crystal	space group	theory	remark	magnetic moment [μB/atom]
CuLiO	I4/mmm	r2SCAN	-	0.00
EuRh2Cd2	I4/mmm	r2SCAN	-	1.33
Y3Si5	P-62m	r2SCAN	-	0.00
Cl6Pb2Pd	P21/c	HSE06+D3	-	0.00
BBe3N3	P63	r2SCAN	-	0.00
WC-type zirconium monosulfide	-	PBE	-	0.00
Hf3Te2	I4/mmm	r²SCAN+D4	-	0.00
nickel(III) phosphate	C2/c	r²SCAN+rVV10	the magnetic order is undecided	0.17
double perovskite Ba2DyO6Sb	-	PBE	4f moments left out	0.00
GeB2O3F2	P31m	r2SCAN	-	0.00
antimony(V) bromide	P63/mmc	optB86b-vdW	-	0.00
CrLi2O4V	R-3m	r²SCAN+U	the magnetic order is undecided	0.00
BaGa2Ni2	I4/mmm	r2SCAN	-	0.00
YPdAl2	Cmcm	r2SCAN	-	0.00
antifluorite dipotassium hexachloroplatinate	-	r2SCAN	-	0.00
Cr2CsOS2	P4/mmm	PBE	-	0.00